Calculated properties

Task: estimate the HSE06 hybrid DFT result for the (110) surface of HgGeSb2 (space group I-42d) (9.0 Å film).
Answer: calculated lowest direct band-gap energy E_dir 0.738 eV

Q: What does HISS give for Ca2PN3 (space group Cmce)?
A: The calculated lowest direct band-gap energy E_dir is 4.608 eV.

Q: What does DFT-LDA give for Cs2GeBr6 (space group Fm-3m)?
A: The calculated lowest direct band-gap energy E_dir is 0.918 eV.

Q: What does HISS give for In3GaSe3S (space group Pmc21)?
A: The calculated lowest direct band-gap energy E_dir is 1.792 eV and the reciprocal of the direction-averaged inverse hole effective mass is 0.368 m₀.

Task: estimate the PBEsol+D3 result for Mg2Cd2ZnS5 (space group Cm).
Answer: calculated lowest direct band-gap energy E_dir 2.027 eV

Q: What does HISS give for Al2SiS(110) surface (space group I-42d) (7.8 Å film)?
A: The calculated lowest direct band-gap energy E_dir is 1.582 eV.

Task: estimate the r2SCAN+rVV10 result for the (010) surface of FrRbCu2Te2 (space group Cm) (6.5 Å film).
Answer: calculated lowest direct band-gap energy E_dir 1.752 eV

Task: estimate the HSE12s result for TiSiC2(100) surface (space group P-4m2) (14.3 Å film).
Answer: calculated lowest direct band-gap energy E_dir 1.287 eV

Q: What does GW (G₀W₀@r2SCAN) give for LiAlO2(110) surface (space group I41/amd) (9.6 Å film) (remark: doubtful)?
A: The calculated lowest direct band-gap energy E_dir is 6.727 eV.

Task: estimate the HSE06 hybrid DFT result for Ca3SeC3(11-20) surface (space group P-6m2) (4.0 Å film).
Answer: calculated lowest direct band-gap energy E_dir 1.516 eV

Task: estimate the HSE06 hybrid DFT result for the (010) surface of InGa2P2Sb (space group Imm2) (10.3 Å film).
Answer: calculated lowest direct band-gap energy E_dir 0.932 eV

Task: estimate the HSEsol result for ZrPt2Se5Te (space group Cm).
Answer: calculated lowest direct band-gap energy E_dir 1.054 eV

Task: estimate the HSEsol result for MgAs2O6 (space group P-31m).
Answer: calculated lowest direct band-gap energy E_dir 5.414 eV

Q: What does HSEsol give for RaSb2O6(10-11) surface (space group P-31m) (11.0 Å film)?
A: The calculated lowest direct band-gap energy E_dir is 4.130 eV.

Task: estimate the HSE06 hybrid DFT result for a (110) film of Sn3AsTe2 (about 12 Å thick (on the ordered crystal's own axes), with Hf for the outermost Sn).
Answer: calculated lowest direct band-gap energy E_dir 0.199 eV

Q: What does HSE12 give for InTiF5(010) surface (space group Imm2) (13.4 Å film)?
A: The calculated lowest direct band-gap energy E_dir is 2.875 eV.

Task: estimate the r2SCAN meta-GGA result for BaZnO2(110) surface (space group Pna21) (9.6 Å film).
Answer: calculated lowest direct band-gap energy E_dir 1.873 eV

Task: estimate the HSE06 hybrid DFT result for Y2PdAs2(11-20) surface (space group P63mc) (8.5 Å film).
Answer: calculated lowest direct band-gap energy E_dir 0.674 eV

Q: What does r2SCAN+rVV10 give for a nanosheet of Ag2WSe4 (space group I-42m) (2 layers)?
A: The calculated lowest direct band-gap energy E_dir is 1.511 eV.

Q: What does GW (G₀W₀@PBE) give for a (010) film of KLi2Sb (about 14 Å thick (on the ordered crystal's own axes))?
A: The calculated lowest direct band-gap energy E_dir is 2.011 eV.

Task: estimate the HSE06 hybrid DFT result for Ag2SnS2Te(100) surface (space group Cmc21) (6.1 Å film).
Answer: calculated lowest direct band-gap energy E_dir 2.335 eV

Q: What does N12-SX give for Rb2HfF6(11-20) surface (space group P-3m1) (12.2 Å film)?
A: The calculated lowest direct band-gap energy E_dir is 8.022 eV.

Q: What does HISS+SOC give for BaBi2O4 (space group C2/m)?
A: The calculated lowest direct band-gap energy E_dir is 4.107 eV.

Task: estimate the HSE06 hybrid DFT result for Ca2GeP2(100) surface (space group Cmc21) (7.6 Å film).
Answer: calculated lowest direct band-gap energy E_dir 1.003 eV